Calculated properties

Pt5PdS12 in C2/m was studied in r²SCAN+D3(BJ), where its formation enthalpy equals -0.5 eV atom⁻¹.

Within DFT-r2SCAN, Hf substituting for Zr (site 5 of 7) in Zr7TaC4N4 in Pm (14.3% Hf) is found to have a cell length a of 7.785 Å, a unit cell dimension b of 3.208 Å, a lattice constant c of 7.853 Å, an average nearest-neighbor distance at the 6-coordinate dopant site of 2.281 Å and a volumetric strain based on volume per atom of -0.471 %.